With rVV10, we obtain for Fe substituting for Se (site 1 of 2) in beta-SeO2 [Pmc21] (6.25% Fe) a net spin magnetization integrated over the cell of 4 Bohr magnetons and a largest local spin magnetic moment μ_spin of 2.723 Bohr magnetons.
Calculations on a Mo dopant on a Ta site in Ta2O5 [Cmmm, no. 65] (12.5% Mo-doped) with DFT-HSE06 yield a net spin magnetization integrated over the cell of 1 Bohr magnetons and a largest local spin magnetic moment μ_spin of 0.859 Bohr magnetons.
With DFT-r2SCAN, we obtain for neutral interstitial H in dolomite-type CaB2SnO6 (supercell size: 40 atoms) a net spin magnetization integrated over the cell of 1 Bohr magnetons.
With SCAN+rVV10, we obtain for a Pb dopant on a Bi site in RbLi2BiCl6 [R-3, no. 148] (site fraction 1/4) a net spin magnetization integrated over the cell of 1 Bohr magnetons and a largest local spin magnetic moment μ_spin of 0.251 Bohr magnetons.
Calculations on Pb substituting for In in In2Si2O7 [C2/m] (1 in 6) with vdW-DF2 yield a net spin magnetization integrated over the cell of 0.992 Bohr magnetons and a largest local spin magnetic moment μ_spin of 0.246 Bohr magnetons.
With mBEEF, we obtain for a Cd dopant on a Sn site in LN-type ZnSnO3 (site fraction 1/8) a net spin magnetization integrated over the cell of 2 Bohr magnetons and a largest local spin magnetic moment μ_spin of 0.229 Bohr magnetons.
With PBEsol+SOC, we obtain for Ta substituting for Zr in MgZrF6 [Fm-3m] (1 in 4) a net spin magnetization integrated over the cell of 0.990 Bohr magnetons, a largest local spin magnetic moment μ_spin of 0.764 Bohr magnetons and a magnitude of the largest atomic orbital magnetic moment of 0.703 Bohr magnetons.
With r2SCAN+D3(BJ), we obtain for Na substituting for Ca in CaSnO3 [R-3] (1 in 8) a net spin magnetization integrated over the cell of 1 Bohr magnetons and a largest local spin magnetic moment μ_spin of 0.085 Bohr magnetons.